Calculated properties

Task: estimate the r2SCAN result for Mo2TaV3C4 in P-3m1.
Answer: volume 11.5 Å³/atom

Task: estimate the HSE06@PBE result for a two-dimensional (2D) nanosheet of HfSn2S6 (+4.8% biaxial strain in its plane).
Answer: electron affinity 5.54 eV